Sr2NiP2 in C2/m, no. 12; r2SCAN; Fermi-level density of states 0.41 per eV per atom
Ba2PCl in R-3m, no. 166; HSE06; calculated Eg 1.83 eV
EuZnSn in Pnma, no. 62; r2SCAN; atomic volume 24.8 Å^3/atom
HfFePt2 in I4/mmm; r2SCAN; plasma frequency 5.08 eV; root-mean-square Fermi velocity 5.90 ×10⁵ m/s; product of resistivity and mean free path 12.3 ×10⁻¹⁶ Ω m²; smallest intraband plasma frequency 4.49 eV; ωp,max 6.09 eV; ρ0λ along the best axis 9.29 ×10⁻¹⁶ Ω m²
CaIrPtGa2 in P4/nmm, no. 129; r2SCAN; occupation n_5d per Ir atom 8.3; occupied Ir 5d band centre relative to EF -2.61 eV; occupation n_5d per Pt atom 9.0; occupied Pt 5d band centre relative to EF -3.73 eV; occupation n_4s per Ga atom 1.3; occupied Ga 4s band centre relative to EF -7.07 eV
MgV2Co3Sb3 in Cc; r2SCAN; formation energy from the elements -0.29 eV/atom
YbAuGaAl2 in I4mm, no. 107; r2SCAN; optical dielectric constant (real part, 633 nm) 2.5; imaginary permittivity ε″ at 633 nm 19
Ti2TaBi in P4/mmm, no. 123; r2SCAN; Vzz(Ti) -2.02 ×10²¹ V/m²; Ti quadrupolar asymmetry parameter ηQ 0.00; magnitude of e²qQ/h at the Ti site 12.1 MHz; highest ν_NQR(Ti) 2.59 MHz; Vzz(Ta) 31.4 ×10²¹ V/m²; Ta quadrupolar asymmetry parameter ηQ 0.00
Sn3AsSe6 in P21/m, no. 11; r²SCAN+rVV10; compression modulus 31 GPa
Ca6Ag2Ga in Fmmm, no. 69; r2SCAN; plasma frequency 2.99 eV; root-mean-square Fermi velocity 4.49 ×10⁵ m/s; product of resistivity and mean free path 26.7 ×10⁻¹⁶ Ω m²; smallest intraband plasma frequency 2.28 eV; ωp,max 4.04 eV; ρ0λ along the best axis 16.0 ×10⁻¹⁶ Ω m²
Ni6GaGe in P4/mmm; r2SCAN; occupation n_4s per Ge atom 1.5; occupied Ge 4s band centre relative to EF -9.71 eV; occupation n_4p per Ge atom 3.0; occupied Ge 4p band centre relative to EF -4.96 eV
VCr2Mn3 in P4/mmm, no. 123; r2SCAN; compression modulus 92 GPa